First-principles data

RPBE//r2SCAN+rVV10 predicts that the etch step (*O)SiF3 + HF(g) + H2O(g) → *OH + H2O(g) + SiF4(g) (HF breaking the last Si-O back bond, with H2O as the proton's relay) on (101)-oriented α-cristobalite SiO2 with 4.9 single surface silanol groups per square nanometer (1.63 nm² slab model) (remark: not checked against measurements) has a co-adsorption energy of both molecules before reaction (negative if bound) of -0.74 eV, a reaction energy (from the separated reactants to the separated products) of -0.26 eV, a reaction energy (from the separated reactants to the adsorbed products, before desorption) of -0.59 eV and a desorption energy of both gaseous products of 0.33 eV.